DFT results

When CH2C(O)CHCCHC(ads) → CCHCCHCO(ads) + CH2(ads) on Rh(111) is calculated with RPBE//rev-vdW-DF2 (remark: not checked against measurements), the energy change of the surface reaction, each species adsorbed on its own is 0.26 eV.
We ran HSE06-D3(BJ)//r2SCAN+rVV10 on the reaction RuO4 → RuO4* (in which the surface's Si-N bond parts) at a full inhibitor layer of butylamine (bound by BuNH2 → C4H11N*; 1.7 per nm²), less one molecule per cell, on amorphous Si3N4, surface groups: 4.3 NH2/nm² + 4.3 NH/nm² (1.16 nm² cell) (remark: not checked against measurements; a lower path may exist; from a constrained structure, not a true saddle; its edge-sharing tetrahedra may be unusually reactive; one patch of a glass that a learned potential made; the slab has a lower form) and found that its ΔE_TS (vs. separated reactants) is 0.94 eV and its TS energy on the inhibited surface relative to that on the uninhibited surface, each at its best site is 0.38 eV.
We ran optB86b-vdW on r2SCAN geometries on vacancy-assisted Pt migration in TaSi2 (P6_222, No. 180) (on Si's site, paired with a vacancy of Si) (remark: not checked against measurements; activation energies built on it missed their lab check) and found that its diffusion barrier along [001] is 0.82 eV, its upper bound on the migration barrier for three-dimensional diffusion is 0.82 eV and its energy of the highest solute–vacancy exchange transition state above the lowest-energy solute–vacancy pair is 0.82 eV.
When the gas-phase dissociative ionization e⁻ + TiMeF → TiF⁺ + CH3 + 2 e⁻ is calculated with r2SCAN-D4//ωB97X-D3(BJ) (remark: not checked against measurements), the thermochemical onset at 0 K is 9.74 eV.